First-principles data

When the gas-phase oxidative addition Ni(CO)3 + SiH2Cl2 → Ni(SiH2Cl)Cl(CO)3 is calculated with ωB97M-V//ωB97X-D3(BJ) (remark: this method missed its lab check on activation energies), the H(TS) − H(separated reactants) at 298 K on the singlet (S = 0) surface is 103.6 kJ mol⁻¹.